Computed values

formula	case	method	remark	result
silicon–hydrogen bond cleavage in Si(OH)2F-H by HF under aqueous conditions	3 additional explicit H₂O, etchant at 1 mol L⁻¹, associative reaction path	ωB97M-V/SMD//B3LYP-D4	this method missed its lab check	Gibbs energy of the reactant complex relative to the separated reactants (25 °C) 18.2 kJ/mol; Gibbs energy of the first transition state relative to the separated reactants (Si-F forms and 2 H transfers, 25 °C) 33.5 kJ/mol; Gibbs energy of the intermediate relative to the separated reactants (adduct, 25 °C) 21.5 kJ/mol; Gibbs energy of the second transition state relative to the separated reactants (Si-H breaks and H transfer, 25 °C) 71.2 kJ/mol; Gibbs energy of the product complex relative to the separated reactants (25 °C) -80.9 kJ/mol
alpha-quartz SiO2	F–F complex (F_{O}–F_{O}), charge 0, C1 symmetry, local vibrational mode: the only one, mainly a stretch of Si-F, in a phonon gap	r2SCAN	the structure may be metastable in r2SCAN	share of the mode's kinetic energy (on the defect's F with the shorter distance to its nearest Si) 0.51; share of the mode's kinetic energy (on a Si 1.57 Å from the defect's F) 0.41; angle of the motion from the c axis (for the defect's F with the shorter distance to its nearest Si) 39 degrees